DFT results

r2SCAN shifted to the HSE06 gap run on AgO8PtS2 (No. 12) finished: zero-frequency electronic refractive index = 1.96, high-frequency dielectric constant = 3.83, refractive index at a wavelength of 589 nm = 2.10, static electronic birefringence = 0.123, birefringence at 589 nm = 0.184, threshold energy for direct absorption of 1 per micrometer = 2.68 eV
r2SCAN+rVV10 shifted to the HSE06 gap run on Ba2PaSb3 (No. 12) finished: zero-frequency electronic refractive index = 3.63, high-frequency dielectric constant = 13.2, refractive index at a wavelength of 589 nm = 3.20, static electronic birefringence = 0.228, birefringence at 589 nm = 0.183, threshold energy for direct absorption of 1 per micrometer = 1.13 eV
r2SCAN shifted to the HSE06 gap run on Bi11O20P (No. 1) finished: zero-frequency electronic refractive index = 2.22, high-frequency dielectric constant = 4.91, refractive index at a wavelength of 589 nm = 2.36, static electronic birefringence = 0.061, birefringence at 589 nm = 0.124, threshold energy for direct absorption of 1 per micrometer = 2.34 eV
r2SCAN shifted to the HSE06 gap run on N2OZr2 (No. 1) finished: zero-frequency electronic refractive index = 2.56, high-frequency dielectric constant = 6.54, refractive index at a wavelength of 589 nm = 2.68, static electronic birefringence = 0.031, birefringence at 589 nm = 0.039, Abbe number (νd) = 16
r2SCAN+rVV10 shifted to the HSE06 gap run on AgCu2NbSe4 (No. 111) finished: zero-frequency electronic refractive index = 2.65, high-frequency dielectric constant = 7.03, refractive index at a wavelength of 589 nm = 2.93, static electronic birefringence = 0.117, birefringence at 589 nm = 0.186, threshold energy for direct absorption of 1 per micrometer = 2.76 eV
r2SCAN+U+rVV10 shifted to the HSE06 gap run on Cl6PbTlV (No. 149) finished: zero-frequency electronic refractive index = 1.92, high-frequency dielectric constant = 3.68, refractive index at a wavelength of 589 nm = 2.00, static electronic birefringence = 0.080, birefringence at 589 nm = 0.125, threshold energy for direct absorption of 1 per micrometer = 2.45 eV
r2SCAN+rVV10 shifted to the HSE06 gap run on C11H16N4O5 (No. 4) finished: zero-frequency electronic refractive index = 1.64, high-frequency dielectric constant = 2.68, refractive index at a wavelength of 589 nm = 1.66, static electronic birefringence = 0.066, birefringence at 589 nm = 0.071, Abbe number (νd) = 44
r2SCAN+U shifted to the HSE06 gap run on MnNaO4Pb (No. 74) finished: zero-frequency electronic refractive index = 2.08, high-frequency dielectric constant = 4.33, refractive index at a wavelength of 589 nm = 2.19, static electronic birefringence = 0.205, birefringence at 589 nm = 0.220, threshold energy for direct absorption of 1 per micrometer = 2.75 eV
r2SCAN shifted to the HSE06 gap run on BaGe7N10 (Pc) finished: zero-frequency electronic refractive index = 2.10, high-frequency dielectric constant = 4.39, refractive index at a wavelength of 589 nm = 2.15, static electronic birefringence = 0.032, birefringence at 589 nm = 0.035, Abbe number (νd) = 30
r2SCAN shifted to the HSE06 gap run on Au(AsF6)F (Imma) finished: zero-frequency electronic refractive index = 1.57, high-frequency dielectric constant = 2.46, refractive index at a wavelength of 589 nm = 1.66, static electronic birefringence = 0.240, birefringence at 589 nm = 0.421, threshold energy for direct absorption of 1 per micrometer = 2.73 eV
r2SCAN shifted to the HSE06 gap run on Cs2Mo7O22 (No. 15) finished: zero-frequency electronic refractive index = 2.07, high-frequency dielectric constant = 4.27, refractive index at a wavelength of 589 nm = 2.13, static electronic birefringence = 0.071, birefringence at 589 nm = 0.076, Abbe number (νd) = 23
r2SCAN shifted to the HSE06 gap run on F6GeRh (No. 2) finished: zero-frequency electronic refractive index = 1.59, high-frequency dielectric constant = 2.52, refractive index at a wavelength of 589 nm = 1.61, static electronic birefringence = 0.055, birefringence at 589 nm = 0.059, Abbe number (νd) = 32
r2SCAN+rVV10 shifted to the HSE06 gap run on InKSSe2Si (No. 12) finished: zero-frequency electronic refractive index = 2.49, high-frequency dielectric constant = 6.21, refractive index at a wavelength of 589 nm = 2.82, static electronic birefringence = 0.111, birefringence at 589 nm = 0.251, threshold energy for direct absorption of 1 per micrometer = 2.38 eV
r2SCAN+rVV10 shifted to the HSE06 gap run on CaCl4InRb (No. 107) finished: zero-frequency electronic refractive index = 1.75, high-frequency dielectric constant = 3.07, refractive index at a wavelength of 589 nm = 1.80, static electronic birefringence = 0.032, birefringence at 589 nm = 0.030, Abbe number (νd) = 23
r2SCAN+rVV10 shifted to the HSE06 gap run on C34H30N2NiO12 (No. 2) finished: zero-frequency electronic refractive index = 1.78, high-frequency dielectric constant = 3.18, refractive index at a wavelength of 589 nm = 1.85, static electronic birefringence = 0.241, birefringence at 589 nm = 0.274, Abbe number (νd) = 15
r2SCAN+rVV10 shifted to the HSE06 gap run on BaCl8Gd2 (No. 12) finished: zero-frequency electronic refractive index = 1.86, high-frequency dielectric constant = 3.45, refractive index at a wavelength of 589 nm = 1.88, static electronic birefringence = 0.043, birefringence at 589 nm = 0.045, Abbe number (νd) = 45
r2SCAN+U+rVV10 shifted to the HSE06 gap run on Fe2PoBr8 (C2/m) finished: zero-frequency electronic refractive index = 2.27, high-frequency dielectric constant = 5.16, refractive index at a wavelength of 589 nm = 2.56, static electronic birefringence = 0.178, birefringence at 589 nm = 0.276, threshold energy for direct absorption of 1 per micrometer = 2.34 eV
r2SCAN shifted to the HSE06 gap run on Dy2K3O6Tm (No. 12) finished: zero-frequency electronic refractive index = 1.80, high-frequency dielectric constant = 3.25, refractive index at a wavelength of 589 nm = 1.83, static electronic birefringence = 0.070, birefringence at 589 nm = 0.075, Abbe number (νd) = 43
r2SCAN+rVV10 shifted to the HSE06 gap run on Cl2ITl (No. 194) finished: zero-frequency electronic refractive index = 1.89, high-frequency dielectric constant = 3.58, refractive index at a wavelength of 589 nm = 1.97, static electronic birefringence = 0.509, birefringence at 589 nm = 0.602, Abbe number (νd) = 15
r2SCAN+rVV10 shifted to the HSE06 gap run on Rb3Tm2BiTe6 (C2/m) finished: zero-frequency electronic refractive index = 2.67, high-frequency dielectric constant = 7.14, refractive index at a wavelength of 589 nm = 3.02, static electronic birefringence = 0.212, birefringence at 589 nm = 0.361, Abbe number (νd) = 5.2
r2SCAN shifted to the HSE06 gap run on La2TcO5 (I4/m) finished: zero-frequency electronic refractive index = 2.39, high-frequency dielectric constant = 5.71, refractive index at a wavelength of 589 nm = 2.59, static electronic birefringence = 0.149, birefringence at 589 nm = 0.092, threshold energy for direct absorption of 1 per micrometer = 1.96 eV
r2SCAN shifted to the HSE06 gap run on AuBa2O3 (No. 63) finished: zero-frequency electronic refractive index = 2.19, high-frequency dielectric constant = 4.80, refractive index at a wavelength of 589 nm = 2.29, static electronic birefringence = 0.103, birefringence at 589 nm = 0.095, Abbe number (νd) = 16
r2SCAN shifted to the HSE06 gap run on AgGdO2 (No. 194) finished: zero-frequency electronic refractive index = 2.11, high-frequency dielectric constant = 4.43, refractive index at a wavelength of 589 nm = 2.18, static electronic birefringence = 0.071, birefringence at 589 nm = 0.093, Abbe number (νd) = 19
r2SCAN+rVV10 shifted to the HSE06 gap run on Br6LiRb2Sb (No. 225) finished: zero-frequency electronic refractive index = 2.03, high-frequency dielectric constant = 4.12, refractive index at a wavelength of 589 nm = 2.15, Abbe number (νd) = 11, threshold energy for direct absorption of 1 per micrometer = 3.49 eV, calculated offset of the absorption onset above the band gap = 0.52 eV
r2SCAN shifted to the HSE06 gap run on SnOF2 (P21) finished: zero-frequency electronic refractive index = 1.71, high-frequency dielectric constant = 2.94, refractive index at a wavelength of 589 nm = 1.75, static electronic birefringence = 0.058, birefringence at 589 nm = 0.064, Abbe number (νd) = 26
r2SCAN shifted to the HSE06 gap with spin–orbit coupling run on BiMgO(AsO4) (P-1) finished: zero-frequency electronic refractive index = 1.91, high-frequency dielectric constant = 3.65, refractive index at a wavelength of 589 nm = 1.96, static electronic birefringence = 0.083, birefringence at 589 nm = 0.091, Abbe number (νd) = 25
r2SCAN+U shifted to the HSE06 gap run on BaMo6O10 (Pnma) finished: zero-frequency electronic refractive index = 3.13, high-frequency dielectric constant = 9.82, refractive index at a wavelength of 589 nm = 3.29, static electronic birefringence = 0.402, birefringence at 589 nm = 0.226, threshold energy for direct absorption of 1 per micrometer = 1.03 eV
r2SCAN shifted to the HSE06 gap run on Fe2Si3 (No. 116) finished: zero-frequency electronic refractive index = 4.32, high-frequency dielectric constant = 18.7, refractive index at a wavelength of 589 nm = 5.64, static electronic birefringence = 0.259, birefringence at 589 nm = 0.836, threshold energy for direct absorption of 1 per micrometer = 1.50 eV
r2SCAN+rVV10 shifted to the HSE06 gap run on uranyl metaborate (UB2O6) (No. 15) finished: zero-frequency electronic refractive index = 1.76, high-frequency dielectric constant = 3.10, refractive index at a wavelength of 589 nm = 1.78, static electronic birefringence = 0.102, birefringence at 589 nm = 0.099, Abbe number (νd) = 44
r2SCAN shifted to the HSE06 gap run on Cs3CuCd2F9 (C2/m) finished: zero-frequency electronic refractive index = 1.55, high-frequency dielectric constant = 2.40, refractive index at a wavelength of 589 nm = 1.56, static electronic birefringence = 0.011, birefringence at 589 nm = 0.012, Abbe number (νd) = 78
r2SCAN+rVV10 shifted to the HSE06 gap run on C6H5IO (No. 19) finished: zero-frequency electronic refractive index = 1.84, high-frequency dielectric constant = 3.39, refractive index at a wavelength of 589 nm = 1.89, static electronic birefringence = 0.140, birefringence at 589 nm = 0.156, Abbe number (νd) = 23
r2SCAN shifted to the HSE06 gap run on Li2CaCeF8 (I-4) finished: zero-frequency electronic refractive index = 1.56, high-frequency dielectric constant = 2.45, refractive index at a wavelength of 589 nm = 1.59, static electronic birefringence = 0.032, birefringence at 589 nm = 0.037, Abbe number (νd) = 32